Crystal & Space group & System & Method & Remark & Result \\
\hline
Au & Fm-3m & jump of one solute Nb atom into a neighboring Au vacancy, 2.92 Å jump with fractional vector 0, 0.5, 0.5 & r2SCAN & not checked against measurements; sensitive to the k-points; not relaxed in its magnetic state; may depend on the cell's size & migration energy E$_m$ 1.06 eV \\
CO on clean Si$_{0.5}$Ge$_{0.5}$(100)-p(2×2) with buckled dimers & - & molecular adsorbate, areal density 0.82 nm⁻² & rev-vdW-DF2//r²SCAN+rVV10 & the same calculation in r2SCAN+rVV10 missed its lab check; one random arrangement of the alloy & ΔE$_{ads}$ (negative means binding) -1.03 eV \\